## a-Al<sub>2</sub>O<sub>3</sub> (7.2 OH/nm²), reaction [C4H12NSi]* + Ru(tmm)(CO)3 → [C4H12NSi]Ru(tmm)(CO)2* + CO (Ru(tmm)(CO)3 = tricarbonyl(trimethylenemethane)ruthenium) at a full inhibitor layer of bis(dimethylamino)dimethylsilane (bound by SiMe2(NMe2)2 + H* → SiC4H12N* + C2H7N; 1.8 per nm²), less one molecule per cell,, 1.11 nm² supercell
HSE06-D3(BJ)//r2SCAN+rVV10 results
remark: not checked against measurements; an unconfirmed saddle; one patch of a glass that a learned potential made; the slab has a lower form
transition-state energy relative to the separated reactants: 1.34 eV
barrier height measured from the adsorbed state: 2.19 eV

## a-SiO<sub>2</sub> (4.1 OH/nm²), reaction [C6H4N3]* + MoCl5 → Cl* + [C6H4N3]MoCl4 at a full inhibitor layer of benzotriazole (bound by benzotriazole + OH* → C6H4N3* + H2O; 2.1 per nm²), less one molecule per cell,, 1.45 nm² supercell
r2SCAN+rVV10 results
remark: not checked against measurements; from a constrained structure, not a true saddle; one patch of a glass that a learned potential made; the reference layer relaxed to a lower form; the slab has a lower form
transition-state energy relative to the separated reactants: 0.92 eV
barrier height measured from the adsorbed state: 1.91 eV